orthorhombic PbHg2ZnS4 in Pmm2 by PET-MAD-S 1.6+D3(BJ) (machine-learned potential) (remark: doubtful: it relaxed to a cell whose proportions differ from the given one's by over 8%) -> Voigt–Reuss–Hill shear modulus 8.86 GPa, aggregate Young's modulus Y (VRH) 24.72 GPa, frequency of the highest optical mode at Γ in the computed cell 326.6 cm-1, Poisson's ratio from the Hill-averaged bulk and shear moduli 0.395, polycrystalline longitudinal elastic wave velocity v_l 2.766 km/s, transverse sound velocity v_t of the polycrystalline aggregate 1.152 km/s
trigonal CdHg4Zn3S8 in P3m1 by DFT (PBEsol) -> Voigt–Reuss–Hill shear modulus 19.88 GPa, aggregate Young's modulus Y (VRH) 54.08 GPa, elastic tensor component C11 86.40 GPa, elastic tensor component C12 49.68 GPa, elastic tensor component C13 48.37 GPa, elastic tensor component C33 120.6 GPa
rhombohedral VNb4 in R-3m by PET-OMAD-S (machine-learned potential) -> Voigt–Reuss–Hill shear modulus 17.64 GPa, aggregate Young's modulus Y (VRH) 50.91 GPa, elastic tensor component C11 170.7 GPa, elastic tensor component C12 133.1 GPa, elastic tensor component C13 140.7 GPa, elastic tensor component C33 162.2 GPa
monoclinic Ga3B2As4Sb in Cm by PET-MAD-S 1.6 (machine-learned potential) -> Voigt–Reuss–Hill shear modulus 57.13 GPa, aggregate Young's modulus Y (VRH) 138.6 GPa, Poisson's ratio from the Hill-averaged bulk and shear moduli 0.213, hardness (Vickers, empirical estimate) 8.627 GPa, polycrystalline longitudinal elastic wave velocity v_l 5.338 km/s, transverse sound velocity v_t of the polycrystalline aggregate 3.224 km/s
trigonal CaMg2AsBi in P3m1 by PET-MAD-S 1.6 (machine-learned potential) -> Voigt–Reuss–Hill shear modulus 27.80 GPa, aggregate Young's modulus Y (VRH) 68.53 GPa, elastic tensor component C11 79.41 GPa, elastic tensor component C12 31.35 GPa, elastic tensor component C13 22.45 GPa, elastic tensor component C33 74.05 GPa
tetragonal AgMgSbO4 in I-4 by DFT (PBEsol) -> Voigt–Reuss–Hill shear modulus 9.68 GPa, aggregate Young's modulus Y (VRH) 27.38 GPa, elastic tensor component C11 61.07 GPa, elastic tensor component C12 47.48 GPa, elastic tensor component C13 50.29 GPa
tetragonal HfZrInAl in P4mm by PET-OMat-S (machine-learned potential) -> Voigt–Reuss–Hill shear modulus 52.62 GPa, aggregate Young's modulus Y (VRH) 133.6 GPa, elastic tensor component C11 173.0 GPa, elastic tensor component C12 61.19 GPa, elastic tensor component C13 60.67 GPa, elastic tensor component C33 158.8 GPa
chernovite (YAsO4) by DFT (PBEsol) -> Voigt–Reuss–Hill shear modulus 56.63 GPa, aggregate Young's modulus Y (VRH) 149.3 GPa, elastic tensor component C11 240.3 GPa, elastic tensor component C12 43.40 GPa, elastic tensor component C13 93.35 GPa, elastic tensor component C33 318.5 GPa
MgLaCuGa2 in I-4m2 by MACE-MPA-0 (machine-learned potential) -> Voigt–Reuss–Hill shear modulus 30.74 GPa, aggregate Young's modulus Y (VRH) 78.71 GPa, elastic tensor component C11 91.29 GPa, elastic tensor component C12 41.46 GPa, elastic tensor component C13 48.07 GPa, elastic tensor component C33 79.99 GPa
Ge6S2Te3Se in Cm by DFT (PBEsol) -> Voigt–Reuss–Hill shear modulus 30.00 GPa, aggregate Young's modulus Y (VRH) 73.28 GPa, Poisson's ratio from the Hill-averaged bulk and shear moduli 0.221, polycrystalline longitudinal elastic wave velocity v_l 3.834 km/s, transverse sound velocity v_t of the polycrystalline aggregate 2.294 km/s
monoclinic CsAgAsCl6 in C2 by DFT (PBEsol) -> Voigt–Reuss–Hill shear modulus 3.45 GPa, aggregate Young's modulus Y (VRH) 9.46 GPa, Poisson's ratio from the Hill-averaged bulk and shear moduli 0.372, polycrystalline longitudinal elastic wave velocity v_l 2.377 km/s, transverse sound velocity v_t of the polycrystalline aggregate 1.073 km/s, Θ_D (elastic) 112.8 K
As3PTe6 in Pm by rVV10 -> Voigt–Reuss–Hill shear modulus 18.72 GPa, aggregate Young's modulus Y (VRH) 46.83 GPa, Poisson's ratio from the Hill-averaged bulk and shear moduli 0.251